Calculated properties

Task: estimate the DFT-HSE06 result for a complex of a substitutional Zr impurity at the Hf site and a substitutional Zr impurity at the Hf site in hafnia (HfO2) (space group Pca2_1) (charge -1, spin 1/2, about C1 symmetry, nucleus: Hf with 7 O at 2.05 to 2.21 Å, 3.4 Å from the atom with the most spin) (remark: hardly checked against measurements for such a metal; the electron may be partly the host's own; the isotropic part lacks core polarization).
Answer: ¹⁷⁷Hf principal hyperfine coupling constant (smallest in magnitude) -3.12 MHz, ¹⁷⁷Hf principal hyperfine coupling constant (middle by magnitude) -5.27 MHz and ¹⁷⁷Hf A-tensor eigenvalue of largest magnitude -5.80 MHz